When CuLaNiSi (P63mc) is calculated with PET-OMat-S (machine-learned potential), the second-order elastic constant C44 is 22.44 GPa, the ν_VRH is 0.333, the vL (polycrystal) is 4.636 km s⁻¹, the transverse acoustic velocity vT in polycrystalline form is 2.319 km s⁻¹ and the Debye temperature ΘD from the average sound velocity is 294.5 K.